r2SCAN predicts that a (210)-oriented surface of orthorhombic TaNiB$_{2}$ in Pnma (spin polarization neglected) has a surface formation energy of 2.83 J/m^2.
r2SCAN+rVV10 gives the (11-20) surface of Zn3Se2S in P3m1 a surface formation energy of 0.57 J/m^2.
r2SCAN predicts that a (001)-oriented surface of orthorhombic Ca$_{2}$NbO$_{4}$ in Pbca has a surface formation energy of 0.93 J/m^2.
r2SCAN gives a (111)-oriented surface of triclinic Na$_{3}$SbO in P1 a surface formation energy of 0.35 J/m^2.